At the DFT-PBEsol level, a neutral V_Ca center in tetragonal CaSeO₄ (I4₁/a) (24-atom supercell) shows a cell spin magnetic moment of 2 μ_B and a maximum local spin moment of 0.211 μ_B.